{"compound": "GeSiS3", "space_group": "P21/c", "system": "S on Ge's site, in the growth that favours it most", "method": "r2SCAN+rVV10 with HSE06 band edges", "remark": "further charges may be stable", "formation energy with Fermi level in mid gap [eV]": 1.86}
{"compound": "Cs2I4O11", "space_group": "P21/c", "system": "point defect Ho_Cs, site 4e at 0.37 0.25 0.43, in equilibrium with the phases into which the crystal would decompose", "method": "r2SCAN with HSE06 band edges", "remark": "further charges may be stable", "formation energy with Fermi level in mid gap [eV]": 4.23}
{"compound": "Na3AsS3 (sodium thioarsenite)", "space_group": "P213", "system": "point defect V_Na, site 4a at 0.08 0.08 0.08, in the growth that favours it most", "method": "r2SCAN with HSE06 band edges", "remark": "further charges may be stable", "formation energy with Fermi level in mid gap [eV]": 0.01}
{"compound": "SrSc2(SeO3)4", "space_group": "P-1", "system": "point defect Sr_i, in the growth that favours it most", "method": "r2SCAN with HSE06 band edges", "remark": "further charges may be stable", "formation energy with Fermi level in mid gap [eV]": 3.69}
{"compound": "In6TeO12", "space_group": "R-3", "system": "point defect H_i, in the growth that favours it most", "method": "r2SCAN with HSE06 band edges", "formation energy with Fermi level in mid gap [eV]": -0.40}
{"compound": "6H-SiC", "space_group": "P63mc", "system": "As on Si's site, site 2b at 1/3 2/3 0.83, in the growth that favours it most", "method": "r2SCAN with HSE06 band edges", "remark": "further charges may be stable", "formation energy with Fermi level in mid gap [eV]": 1.56}
{"compound": "ordered CuGa0.5Al0.5Te2", "space_group": "I-4", "system": "point defect Al_Ga, in the growth that favours it most", "method": "r2SCAN+rVV10 with HSE06 band edges", "formation energy with Fermi level in mid gap [eV]": 0.00}
{"compound": "CaAl4O7 (calcium dialuminate)", "space_group": "C2/c", "system": "point defect F_O, site 8f at 0.12 0.25 0.65, in the growth that favours it most", "method": "r2SCAN with HSE06 band edges", "formation energy with Fermi level in mid gap [eV]": 0.13}
{"compound": "MgPdPt2O6", "space_group": "Cmmm", "system": "point defect F_O, site 4j at 0 0.15 0.5, in equilibrium with the phases into which the crystal would decompose", "method": "r2SCAN with HSE06 band edges", "remark": "further charges may be stable", "formation energy with Fermi level in mid gap [eV]": 1.95}
{"compound": "NaBS2 (sodium metathioborate)", "space_group": "R-3c", "system": "point defect H_i, in the growth that favours it most", "method": "r2SCAN with HSE06 band edges", "formation energy with Fermi level in mid gap [eV]": 1.25}
{"compound": "ordered Mg0.5Hg0.5Se", "space_group": "P-4m2", "system": "point defect Al_Mg, in the growth that favours it most", "method": "r2SCAN+rVV10 with HSE06 band edges", "formation energy with Fermi level in mid gap [eV]": -0.38}
{"compound": "CuAl3P2Se2", "space_group": "P-4m2", "system": "Co on Cu's site, in the growth that favours it most", "method": "r2SCAN with HSE06 band edges", "remark": "further charges may be stable", "formation energy with Fermi level in mid gap [eV]": 1.18}